## GaInSe3 monolayer, α-In2Se3 structure, selenium-gallium-selenium-indium-selenium from the bottom, relaxation started from the polar configuration with the tetrahedral metal site below the octahedral one
r²SCAN+rVV10 results
remark: not checked against measurements
shortest Ga-Se distance (Ga with 4 neighbors): 2.32 Å
longest Ga-Se distance (Ga with 4 neighbors): 2.50 Å
shortest In-Se distance (In with 6 neighbors): 2.64 Å
longest In-Se distance (In with 6 neighbors): 2.84 Å